Q: What does HSE06 give for an As dopant on a Pb site (AsPb) in PZT 50/50 (R3m) (site 3a, first shell 9 × O at 2.77 Å on average, μi = μi(elemental)) (remark: not checked against measurements)?
A: The formation energy with Fermi level in mid gap is 0.14 eV.

Q: What does RPBE//rev-vdW-DF2 give for CHOH(ads) → COH(ads) + H(ads) on Al/Cu-terminated θ-CuAl2(101) (remark: not checked against measurements)?
A: The reaction energy (each species adsorbed separately) is 0.66 eV.

Task: estimate the HSE06 on r2SCAN geometries result for a Zn atom (bonded to 3 O and 1 H; to 4 O without the defect; 1.72 Å from the defect) at an O vacancy holding one H (charge +1; as H on metal; the missing O was bonded to 1 In and 3 Zn; nearest metals Zn at 2.0 Å, Zn at 2.2 Å, In at 2.6 Å, Zn at 2.7 Å and Zn at 3.2 Å) in amorphous indium zinc oxide with an atomic In:Zn ratio of 1:5 (remark: such values missed their lab check; a learned potential made the glass).
Answer: quadrupole coupling C_Q of ⁶⁷Zn 16.7 MHz

Q: What does r2SCAN+rVV10 give for one C atom on free-standing graphene with a divacancy rebuilt as three pentagons and three heptagons (where the atom lands)?
A: The harmonic wavenumber of the guest with the sheet held still (highest mode) is 1321 cm-1, the harmonic wavenumber of the guest with the sheet held still (2nd highest mode) is 813 cm-1 and the harmonic wavenumber of the guest with the sheet held still (3rd highest mode) is 437 cm-1.

Task: estimate the TASK on r2SCAN geometries result for Te-doped GaSb (F-43m, 6.25% of Sb sites substituted, 1.1×10²¹ cm⁻³) (periodic dopant array, charge state q = 0, cell fixed to the undoped r2SCAN+rVV10 lattice, no SOC) (remark: not checked against measurements).
Answer: shift of the valence band edge on doping (aligned at the host's cores) -0.136 eV, spectral weight kept by the valence band edge 98 %, share of the valence band edge on Te 3.4 %, shift of the conduction band edge on doping (aligned at the host's cores) -0.163 eV, spectral weight kept by the conduction band edge 98 % and share of the conduction band edge on Te 3.0 %

Task: estimate the HISS result for an In-vacancy defect near the interface of pseudomorphically strained In0.5Ga0.5As on InP(001) (5.1 Å into the In0.5Ga0.5As from interface 1, site bonded to 4 As) (remark: one site in one model; the defect moves or rebonds away from this site; the same calculation in HSE06 missed its lab check).
Answer: effective correlation energy U (charge -1) 0.28 eV

Q: What does r2SCAN with HSE06 band edges give for a K dopant on a Sn site (KSn) in ordered inverse spinel zinc orthostannate (P4_122) (growth conditions chosen to minimise the dopant's formation energy, chemical potentials of -2.36 eV (K) and -3.41 eV (Sn) referenced to the elements) (remark: not converged with the cell's size; an unsure finite-size correction; not checked against measurements)?
A: The formation energy with Fermi level at valence band top (charge -3) is 11.98 eV.

Task: estimate the HSE06 on r2SCAN geometries result for an O atom (bonded to 3 In; to 3 In and 1 Zn without the defect; 2.47 Å from the defect) at an O vacancy with one H 2.5 Å away (charge -1; as H on metal; the missing O was bonded to 4 In; the metals nearest to the vacant site are In at 1.9 Å, In at 2.0 Å, In at 2.5 Å, In at 2.7 Å and Ga at 3.6 Å) in a-InGaZnO4 (low density, 5.53 g/cc) (remark: such values missed their lab check; a learned potential made the glass; metals trap two of the electrons, and in HSE06 such forms are almost never as stable as charge +1; includes a lasting rearrangement of the glass).
Answer: quadrupole coupling C_Q of ¹⁷O -4.64 MHz

Q: What does PBEsol on HSE06 geometries give for Ca on Al's site next to Hf on Al's site in α-Al2O3 (R-3c) (charge -1, spin 1/2, about C3 symmetry, nucleus: Hf with 6 O at 2.06 to 2.13 Å, part of the defect and with the most spin) (remark: hardly checked against measurements for such a metal; the orbital term is left out, and may be large; the isotropic part lacks core polarization)?
A: The isotropic ¹⁷⁷Hf hyperfine coupling a is 96.6 MHz and the axial ¹⁷⁷Hf hyperfine coupling b (A∥ = a + 2b) is 13.3 MHz.

Q: What does HSE06 give for a P dopant on an Al site (PAl) in ordered Sc0.125Al0.875N (Cm) (atomically ordered alloy, substitution at the 2a Wyckoff site, 4 neighbouring N atoms, average site–N distance 1.91 Å) (remark: a charge may not be stable; the host's gap may be too narrow)?
A: The transition level below conduction band (-2/-4) is 0.21 eV.

Task: estimate the HSE06 on r2SCAN geometries result for the recoil ejection of SiF from the surface of Cl-capped Si(111) (one Cl per first-layer Si) functionalized with 5.2 F per nm² by displacement of Cl (COM kick to SiF along the outward normal, 3 Si-Si bonds to slab, group's Si at depth 2.06 Å from topmost atom, A_cell = 1.15 nm², T = 0 K) (remark: the same calculation in r2SCAN missed its lab check on differences between elements' cohesive energies).
Answer: frozen-atom removal energy (to take neutral SiF far away with every atom frozen) 6.24 eV

Q: What does RPBE ΔSCF on r2SCAN+rVV10 geometries give for a C atom (bonded to H and 2 C, and to 3 Ru of the surface; one of 2 alike) of intact adsorbed NiCp2 on adsorbate-free Ru(0001) (coverage = 0.99/nm2) (remark: its lab check passed, but had no case like this; partly dissociated, with a bond stretched by over 18%)?
A: The core-level C 1s binding energy (from the Fermi level, calibrated to one measured line) is 284.64 eV.

Task: estimate the HSE06 on r2SCAN geometries result for an O atom (bonded to 2 In and 1 Ga; 3.06 Å from the defect) at an O vacancy holding one H (charge +1; as H on metal; the missing O was bonded to 3 In and 1 Ga; nearest metals Ga at 1.9 Å, In at 2.1 Å, In at 2.3 Å, In at 2.7 Å and In at 3.6 Å) in amorphous indium gallium oxide with an atomic In:Ga ratio of 1:2 (remark: such values missed their lab check; a learned potential made the glass).
Answer: quadrupole coupling C_Q of ¹⁷O 6.04 MHz

Q: What does ωB97M-V/SMD//B3LYP-D4 give for the rupture of the Si–N linkage of the Si(NH2)2-NH moiety in a ring-shaped silicon nitride model cluster, Si(NH2)2NH(SiH2NH)3, by the OH⁻ ion in water (1 M etchant, 3 more waters treated explicitly, associative channel) (remark: this method missed its lab check; ωB97M-V's Si-N barriers are far below those from measured etch rates)?
A: The Gibbs energy barrier at 25 °C (largest rise from the reactants or any minimum reached first) is 73.7 kJ/mol, the log10 of the Eyring rate per bond in s⁻¹ (25 °C, 1 mol/L of etchant) is -0.1 and the log10 of the second-order Eyring rate constant per bond in L mol⁻¹ s⁻¹ (25 °C, dilute limit) is -0.1.

Task: estimate the harmonic transition-state theory on optB88-vdW//rev-vdW-DF2 result for the reaction NH3* + O* → NH2* + OH* on Ir(100) (remark: the same calculation in rev-vdW-DF2 missed its lab check on barriers).
Answer: log10 of the backward rate constant in s⁻¹ (300 °C, per site at unit coverages) 6.1

Q: What does r2SCAN+rVV10 give for the reaction Sb (adatom) + P (top layer) → Sb (top layer) + P (adatom) (an adatom's exchange into the top layer) on InP(110) surface without adsorbates (surface supercell of 1.47 nm²)?
A: The zero-point correction to the activation barrier is -0.02 eV.